Simulation summary

- Al8La3Sc (P3m1): DFT (r2SCAN) 5d-projected electron count per La site in the occupied bands 2.5, lanthanum 5d band centre (filled states only, Fermi level at zero) -2.03 eV, 4f-projected electron count per La site in the occupied bands 0.2, lanthanum 4f band centre (filled states only, Fermi level at zero) -1.29 eV, 3d-projected electron count per Sc site in the occupied bands 1.8, scandium 3d band centre (filled states only, Fermi level at zero) -1.25 eV
- C19H13ClN2O2 (P-1): r2SCAN+rVV10 2p-projected electron count per C site in the occupied bands 2.7, mean energy of the filled carbon 2p states measured from the valence band edge -5.50 eV, 1s-projected electron count per H site in the occupied bands 0.7, mean energy of the filled hydrogen 1s states measured from the valence band edge -6.27 eV, 2p-projected electron count per O site in the occupied bands 4.5, mean energy of the filled oxygen 2p states measured from the valence band edge -4.72 eV
- CrP4 (C2/c): DFT (r2SCAN) 3d-projected electron count per Cr site in the occupied bands 5.3, chromium 3d band centre (filled states only, Fermi level at zero) -2.46 eV, 3p-projected electron count per P site in the occupied bands 3.4, phosphorus 3p band centre (filled states only, Fermi level at zero) -4.98 eV
- SnSbP (Cm): r2SCAN+rVV10 5s-projected electron count per Sn site in the occupied bands 1.6, tin 5s band centre (filled states only, Fermi level at zero) -6.97 eV, 5p-projected electron count per Sn site in the occupied bands 2.3, tin 5p band centre (filled states only, Fermi level at zero) -3.68 eV, 5s-projected electron count per Sb site in the occupied bands 1.7, antimony 5s band centre (filled states only, Fermi level at zero) -9.33 eV